First-principles data

We ran harmonic transition-state theory on rev-vdW-DF2 on the reaction CHCO* → CHC* + O* on Mo(111) (remark: this method missed its lab check on barriers) and found that its log10 of the forward rate coefficient in s⁻¹ at 200 °C is 5.3, its log10 of the forward rate coefficient in s⁻¹ at 300 °C is 6.7, its log10 of the forward rate coefficient in s⁻¹ at 400 °C is 7.7 and its log10 of the reverse rate constant in s⁻¹ at 300 °C, per site at unit coverages is -3.3.
When the reaction CHCHC* → CCHC* + H* on Ir(211) is calculated with harmonic transition-state theory on r²SCAN+rVV10//rev-vdW-DF2 (remark: the same calculation in rev-vdW-DF2 missed its lab check on barriers), the log10 of the forward rate coefficient in s⁻¹ at 200 °C is 1.5, the log10 of the forward rate coefficient in s⁻¹ at 300 °C is 3.5, the log10 of the forward rate coefficient in s⁻¹ at 400 °C is 5.0 and the log10 of the reverse rate constant in s⁻¹ at 300 °C, per site at unit coverages is 4.5.
When *HCOOH → *HCOO + *H on Rh(111) predosed with chlorine to 6.0 atoms nm⁻² (1.01 nm² cell) is calculated with harmonic transition-state theory on r²SCAN+rVV10//rev-vdW-DF2 (remark: the same calculation in rev-vdW-DF2 missed its lab check on clean surfaces' barriers; the slab's lower magnetic state isn't used), the log10 of the forward rate coefficient in s⁻¹ at 200 °C is 8.3, the log10 of the forward rate coefficient in s⁻¹ at 300 °C is 9.2, the log10 of the forward rate coefficient in s⁻¹ at 400 °C is 9.8 and the log10 of the reverse rate constant in s⁻¹ at 300 °C, per site at unit coverages is 6.5.
When the reaction BHOC(CH3)(CHC(CH3)(O))* → acac* + BH* on Ru(10-11) (acac: acetylacetonate) is calculated with harmonic transition-state theory on r²SCAN+rVV10//rev-vdW-DF2 (remark: the same calculation in rev-vdW-DF2 missed its lab check on barriers; a lower path, on which other bonds change too, may exist; the barrier may be too low, as DFT didn't follow the whole path), the log10 of the forward rate coefficient in s⁻¹ at 200 °C is 2.4, the log10 of the forward rate coefficient in s⁻¹ at 300 °C is 4.3, the log10 of the forward rate coefficient in s⁻¹ at 400 °C is 5.7 and the log10 of the reverse rate constant in s⁻¹ at 300 °C, per site at unit coverages is -0.2.
We ran harmonic transition-state theory on rev-vdW-DF2 on the step Ti(C₂H₅)(CH₃)Cl₂* + H* → Ti(CH₃)Cl₂* + C₂H₆* on the Al-terminated γ-TiAl(110) surface (remark: this method missed its lab check on barriers; a much lower path may exist) and found that its log10 k_fwd (s⁻¹ per site, unit coverages) at 200 °C is -1.1, its log10 k_fwd (s⁻¹ per site, unit coverages) at 300 °C is 1.4, its log10 k_fwd (s⁻¹ per site, unit coverages) at 400 °C is 3.3 and its log10 of the reverse rate constant in s⁻¹ at 300 °C, per site at unit coverages is 0.9.
We ran harmonic transition-state theory on r²SCAN+rVV10//rev-vdW-DF2 on the surface reaction SiH₂N(C(CH₃)(NCH(CH₃)₂))(CH(CH₃)₂)(ads) → iPr-AMD(ads) + SiH₂(ads) on δ-Ni₂Si(100) with Ni termination (lattice parameters b < a < c) (iPr-amd: N,N'-diisopropylacetamidinate) (remark: the same calculation in rev-vdW-DF2 missed its lab check on barriers) and found that its log10 of the forward rate coefficient in s⁻¹ at 200 °C is 5.7, its log10 of the forward rate coefficient in s⁻¹ at 300 °C is 6.9, its log10 of the forward rate coefficient in s⁻¹ at 400 °C is 7.7 and its log10 of the reverse rate constant in s⁻¹ at 300 °C, per site at unit coverages is 8.1.
When the reaction MoI4* + Si* → MoI3* + SiI* on Si-terminated tetragonal MoSi2(112) is calculated with harmonic transition-state theory on r²SCAN+rVV10//rev-vdW-DF2 (remark: the same calculation in rev-vdW-DF2 missed its lab check on barriers; a lower path, on which other bonds change too, may exist), the log10 k_fwd (s⁻¹ per site, unit coverages) at 200 °C is -0.7, the log10 k_fwd (s⁻¹ per site, unit coverages) at 300 °C is 1.6 and the log10 k_fwd (s⁻¹ per site, unit coverages) at 400 °C is 3.2.
We ran harmonic transition-state theory on r²SCAN+rVV10//rev-vdW-DF2 on the reaction CNH* → CN* + H* on Al-terminated Al3Ti(110) (remark: the same calculation in rev-vdW-DF2 missed its lab check on barriers) and found that its log10 of the forward rate coefficient in s⁻¹ at 200 °C is 1.9, its log10 of the forward rate coefficient in s⁻¹ at 300 °C is 4.0, its log10 of the forward rate coefficient in s⁻¹ at 400 °C is 5.4 and its log10 of the reverse rate constant in s⁻¹ at 300 °C, per site at unit coverages is 2.8.
We ran harmonic transition-state theory on RPBE//rev-vdW-DF2 on the reaction TaBr₅* + AlH₃* → AlH₃Br* + TaBr₄* on the Al-terminated Al₃Ta(110) surface and found that its log10 k_fwd (s⁻¹ per site, unit coverages) at 200 °C is 1.3, its log10 k_fwd (s⁻¹ per site, unit coverages) at 300 °C is 3.4, its log10 k_fwd (s⁻¹ per site, unit coverages) at 400 °C is 4.8 and its log10 of the reverse rate constant in s⁻¹ at 300 °C, per site at unit coverages is -5.9.
We ran harmonic transition-state theory on RPBE//rev-vdW-DF2 on the elementary step Co(CH₂CHCH₂)(CO)* + * → Co(CH₂CHCH₂)* + CO* on Si-terminated CoSi₂(111) and found that its log10 of the forward rate coefficient in s⁻¹ at 200 °C is 9.4, its log10 of the forward rate coefficient in s⁻¹ at 300 °C is 10.1, its log10 of the forward rate coefficient in s⁻¹ at 400 °C is 10.5 and its log10 of the reverse rate constant in s⁻¹ at 300 °C, per site at unit coverages is 4.0.
We ran harmonic transition-state theory on RPBE//rev-vdW-DF2 on H* + Ti(CH₃)Cl₃* → HCl* + Ti(CH₃)Cl₂* on Si-terminated C54-structured TiSi₂(111) and found that its log10 k_fwd (s⁻¹ per site, unit coverages) at 200 °C is -0.9, its log10 k_fwd (s⁻¹ per site, unit coverages) at 300 °C is 1.7 and its log10 k_fwd (s⁻¹ per site, unit coverages) at 400 °C is 3.5.